Computed values

With r2SCAN meta-GGA, we obtain for LaMoN3 (space group R3c) (temperature: 300, grain: 50) a κ<sub>L</sub> along the highest-κ direction at room temperature (r2SCAN, BTE) of 5.42 W/m-K, a 300 K lattice thermal conductivity (LTC) in the lowest-κ direction from r2SCAN Boltzmann transport calculations of 4.81 W/m-K, a max-to-min anisotropy ratio of the phonon thermal conductivity at room temperature from r²SCAN BTE calculations of 1.13, an isotopically pure average lattice thermal conductivity at room temperature (r2SCAN, BTE) of 5.24 W/m-K, an average phonon broadening relative to mode frequency at room temperature from the BTE with the r2SCAN functional of 2.5 % and a proportion of κ<sub>L</sub> due to wave-like phonon tunnelling at room temperature (Boltzmann equation, r2SCAN) of 9 %.
Calculations on NaIn3O2F6 (space group P-3m1) with r2SCAN meta-GGA yield a κ<sub>L</sub> along the highest-κ direction at room temperature (r2SCAN, BTE) of 6.53 W/m-K, a thermal-conductivity-weighted median phonon mean free path at room temperature from r2SCAN BTE calculations of 19.2 nm, an isotopically pure average lattice thermal conductivity at room temperature (r2SCAN, BTE) of 4.76 W/m-K and a four-phonon contribution to the total scattering rate of heat-carrying phonons at room temperature (BTE, r2SCAN) of 14 %.
With r2SCAN meta-GGA, we obtain for TiNiSi (space group F-43m) (temperature: 300) a κ<sub>L</sub> along the highest-κ direction at room temperature (r2SCAN, BTE) of 38.05 W/m-K, a 300 K lattice thermal conductivity (LTC) in the lowest-κ direction from r2SCAN Boltzmann transport calculations of 38.05 W/m-K, a max-to-min anisotropy ratio of the phonon thermal conductivity at room temperature from r²SCAN BTE calculations of 1.00, an isotopically pure average lattice thermal conductivity at room temperature (r2SCAN, BTE) of 44.84 W/m-K, an average phonon broadening relative to mode frequency at room temperature from the BTE with the r2SCAN functional of 0.3 % and a proportion of κ<sub>L</sub> due to wave-like phonon tunnelling at room temperature (Boltzmann equation, r2SCAN) of 0.0 %.
Calculations on Ra2WO5 (space group Pna21) (temperature: 300) with r2SCAN meta-GGA yield a κ<sub>L</sub> along the highest-κ direction at room temperature (r2SCAN, BTE) of 1.96 W/m-K, an isotopically pure average lattice thermal conductivity at room temperature (r2SCAN, BTE) of 1.32 W/m-K, a four-phonon contribution to the total scattering rate of heat-carrying phonons at room temperature (BTE, r2SCAN) of 7 % and a thermal-conductivity-weighted median phonon mean free path at room temperature from r2SCAN BTE calculations of 8.0 nm.
With r2SCAN meta-GGA, we obtain for LaHoO2Te (space group I4mm) (temperature: 300) a κ<sub>L</sub> along the highest-κ direction at room temperature (r2SCAN, BTE) of 6.75 W/m-K, an isotopically pure average lattice thermal conductivity at room temperature (r2SCAN, BTE) of 5.21 W/m-K, a four-phonon contribution to the total scattering rate of heat-carrying phonons at room temperature (BTE, r2SCAN) of 11 % and a thermal-conductivity-weighted median phonon mean free path at room temperature from r2SCAN BTE calculations of 9.6 nm.
Calculations on beta-lutetium pyrosilicate (temperature: 300) with r2SCAN meta-GGA yield a κ<sub>L</sub> along the highest-κ direction at room temperature (r2SCAN, BTE) of 11.29 W/m-K, a 300 K lattice thermal conductivity (LTC) in the lowest-κ direction from r2SCAN Boltzmann transport calculations of 7.11 W/m-K, a max-to-min anisotropy ratio of the phonon thermal conductivity at room temperature from r²SCAN BTE calculations of 1.59, an isotopically pure average lattice thermal conductivity at room temperature (r2SCAN, BTE) of 9.24 W/m-K, an average phonon broadening relative to mode frequency at room temperature from the BTE with the r2SCAN functional of 1.6 % and a proportion of κ<sub>L</sub> due to wave-like phonon tunnelling at room temperature (Boltzmann equation, r2SCAN) of 2 %.
Calculations on Ca3Ga2P4 (space group C2/c) with r2SCAN meta-GGA yield a κ<sub>L</sub> along the highest-κ direction at room temperature (r2SCAN, BTE) of 2.34 W/m-K, a thermal-conductivity-weighted median phonon mean free path at room temperature from r2SCAN BTE calculations of 29.4 nm, an isotopically pure average lattice thermal conductivity at room temperature (r2SCAN, BTE) of 2.12 W/m-K and a four-phonon contribution to the total scattering rate of heat-carrying phonons at room temperature (BTE, r2SCAN) of 14 %.
With r2SCAN meta-GGA, we obtain for orthorhombic zirconium dioxide (space group Pbcn) (temperature: 300) a κ<sub>L</sub> along the highest-κ direction at room temperature (r2SCAN, BTE) of 8.58 W/m-K, a 300 K lattice thermal conductivity (LTC) in the lowest-κ direction from r2SCAN Boltzmann transport calculations of 5.56 W/m-K, a max-to-min anisotropy ratio of the phonon thermal conductivity at room temperature from r²SCAN BTE calculations of 1.55, an isotopically pure average lattice thermal conductivity at room temperature (r2SCAN, BTE) of 7.46 W/m-K, a mean phonon Γ/ω (r2SCAN, 300 K) of 2.0 % and a proportion of κ<sub>L</sub> due to wave-like phonon tunnelling at room temperature (Boltzmann equation, r2SCAN) of 6 %.
With r2SCAN meta-GGA, we obtain for monoclinic samarium vanadate (space group P2<sub>1</sub>/c) (temperature: 300) a κ<sub>L</sub> along the highest-κ direction at room temperature (r2SCAN, BTE) of 2.57 W/m-K, an isotopically pure average lattice thermal conductivity at room temperature (r2SCAN, BTE) of 2.33 W/m-K, a four-phonon contribution to the total scattering rate of heat-carrying phonons at room temperature (BTE, r2SCAN) of 9 % and a thermal-conductivity-weighted median phonon mean free path at room temperature from r2SCAN BTE calculations of 11.0 nm.
With r2SCAN meta-GGA, we obtain for spinel sodium tungstate (temperature: 300) a κ<sub>L</sub> along the highest-κ direction at room temperature (r2SCAN, BTE) of 2.43 W/m-K, an isotopically pure average lattice thermal conductivity at room temperature (r2SCAN, BTE) of 2.46 W/m-K, a four-phonon contribution to the total scattering rate of heat-carrying phonons at room temperature (BTE, r2SCAN) of 12 % and a thermal-conductivity-weighted median phonon mean free path at room temperature from r2SCAN BTE calculations of 10.6 nm.
Calculations on orthorhombic lithium metathiogermanate (space group Cmc2<sub>1</sub>) (temperature: 300) with r2SCAN meta-GGA yield a κ<sub>L</sub> along the highest-κ direction at room temperature (r2SCAN, BTE) of 15.16 W/m-K, a lattice thermal conductivity along the least conductive direction at room temperature (r2SCAN) of 4.07 W/m-K, a κ<sub>L</sub>,max/κ<sub>L</sub>,min (r2SCAN, 300 K) of 3.7, an isotopically pure average lattice thermal conductivity at room temperature (r2SCAN, BTE) of 8.74 W/m-K, a mean phonon Γ/ω (r2SCAN, 300 K) of 1.5 % and a proportion of κ<sub>L</sub> due to wave-like phonon tunnelling at room temperature (Boltzmann equation, r2SCAN) of 2 %.
Calculations on tetragonal Th<sub>2</sub>O<sub>2</sub>SeS (space group P4/nmm) (temperature: 300) with r2SCAN meta-GGA yield a κ<sub>L</sub> along the highest-κ direction at room temperature (r2SCAN, BTE) of 8.36 W/m-K, a lattice thermal conductivity along the least conductive direction at room temperature (r2SCAN) of 3.43 W/m-K, a κ<sub>L</sub>,max/κ<sub>L</sub>,min (r2SCAN, 300 K) of 2.4, an isotopically pure average lattice thermal conductivity at room temperature (r2SCAN, BTE) of 6.79 W/m-K, a mean phonon Γ/ω (r2SCAN, 300 K) of 1.4 % and a proportion of κ<sub>L</sub> due to wave-like phonon tunnelling at room temperature (Boltzmann equation, r2SCAN) of 2 %.
With r2SCAN meta-GGA, we obtain for orthorhombic SrPtRh<sub>2</sub>O<sub>6</sub> (strontium platinum rhodium oxide) (space group Cmcm) (temperature: 300) a κ<sub>L</sub> along the highest-κ direction at room temperature (r2SCAN, BTE) of 31.14 W/m-K, a lattice thermal conductivity along the least conductive direction at room temperature (r2SCAN) of 4.22 W/m-K, a κ<sub>L</sub>,max/κ<sub>L</sub>,min (r2SCAN, 300 K) of 7.4, an isotopically pure average lattice thermal conductivity at room temperature (r2SCAN, BTE) of 21.09 W/m-K, a mean phonon Γ/ω (r2SCAN, 300 K) of 0.6 % and a proportion of κ<sub>L</sub> due to wave-like phonon tunnelling at room temperature (Boltzmann equation, r2SCAN) of 1 %.
Calculations on monoclinic KTa(PO<sub>4</sub>)<sub>2</sub> (space group C2/c) (temperature: 300) with r2SCAN meta-GGA yield a κ<sub>L</sub> along the highest-κ direction at room temperature (r2SCAN, BTE) of 1.27 W/m-K, an isotopically pure average lattice thermal conductivity at room temperature (r2SCAN, BTE) of 0.96 W/m-K, a four-phonon contribution to the total scattering rate of heat-carrying phonons at room temperature (BTE, r2SCAN) of 29 % and a thermal-conductivity-weighted median phonon mean free path at room temperature from r2SCAN BTE calculations of 2.7 nm.
Calculations on delafossite CuCoO2 (space group R-3m) (temperature: 300) with r2SCAN meta-GGA yield a κ<sub>L</sub> along the highest-κ direction at room temperature (r2SCAN, BTE) of 113.55 W/m-K, a lattice thermal conductivity along the least conductive direction at room temperature (r2SCAN) of 108.9 W/m-K, a max-to-min anisotropy ratio of the phonon thermal conductivity at room temperature from r²SCAN BTE calculations of 1.04, an isotopically pure average lattice thermal conductivity at room temperature (r2SCAN, BTE) of 113.11 W/m-K, an average phonon broadening relative to mode frequency at room temperature from the BTE with the r2SCAN functional of 1.3 % and a proportion of κ<sub>L</sub> due to wave-like phonon tunnelling at room temperature (Boltzmann equation, r2SCAN) of 0.0 %.
Calculations on trigonal LiYZnN<sub>2</sub> (lithium yttrium zinc nitride) (space group P3m1) (temperature: 300) with r2SCAN meta-GGA yield a κ<sub>L</sub> along the highest-κ direction at room temperature (r2SCAN, BTE) of 10.00 W/m-K, an isotopically pure average lattice thermal conductivity at room temperature (r2SCAN, BTE) of 10.26 W/m-K, a four-phonon contribution to the total scattering rate of heat-carrying phonons at room temperature (BTE, r2SCAN) of 9 % and a thermal-conductivity-weighted median phonon mean free path at room temperature from r2SCAN BTE calculations of 37.4 nm.